Computed values

free-standing (-111) slab of monoclinic (P21/c) Hf0.5Zr0.5O2 with 5 cation layers, alternate-plane Hf/Zr ordering, 1×2 lateral supercell, bare surfaces by one-shot HSE06 on r2SCAN+rVV10 orbitals and geometries (remark: not checked against measurements; the k-mesh can miss a band edge) → electron affinity (from the bulk band edge, mean of both faces) 2.50 eV
free-standing (-111) slab of monoclinic (P21/c) HfO2 with 5 cation layers, 2×1 surface cell, no adsorbates by r2SCAN+rVV10 (remark: not checked against measurements; the k-mesh can miss a band edge) → electron affinity (from the bulk band edge, mean of both faces) 2.73 eV